With HSE06 on r²SCAN geometries, we obtain for P_As at the Ga-core Lomer edge dislocation in GaAs (F-43m) (Burgers vector 1/2⟨110⟩, line along ⟨110⟩, glide plane (001), core structure: 5/7 ring, one defect per 16.0 Å of line) (remark: not checked against measurements; the crystal between the cell's cores is strongly sheared) an equilibrium charge state q at the dislocation core for E<sub>F</sub> = E<sub>VBM</sub> + 47% of E<sub>g</sub> of 0.00 e and a stable q (bulk site, E<sub>F</sub> 47% of the way from VBM to CBM) of 0.00 e.